DFT results

Compound  Symmetry  Functional  Remark  Magnetic moment [μB/atom]
MnVO3(SO4)  P21  r2SCAN+rVV10  the magnetic order is undecided  0.0
Hg2CdO2  C2/m  r2SCAN  -  0.0
IrGe  P6_3mc  r2SCAN  -  0.0
PaCo2Si2  I4/mmm  r2SCAN  -  0.2
KFe4RuO8  P-31m  r2SCAN+U  -  0.1
LuMg2In  P4/mmm  r2SCAN  -  0.0
Cs2Mg3Sn3O10  C2/m  r2SCAN  -  0.0
FeVI  P-3m1  r2SCAN+rVV10  -  0.3
Fe4CoNiAs6  P2_1/m  r2SCAN  -  0.0
Hf5ZnSb3  P6_3/mcm  r2SCAN  -  0.0
RbAgSe  P4/nmm  r2SCAN  -  0.0
CsKAgSb  Pnma  r2SCAN+rVV10  -  0.0
LiV3O6  R-3  r2SCAN  -  0.4
Sr7Ti2O11  C2/m  r2SCAN  -  0.0
Cs3Mo2Cl9  P-3m1  r2SCAN+U+rVV10  -  0.0
LaF2  Fm-3m  PBE  -  0.0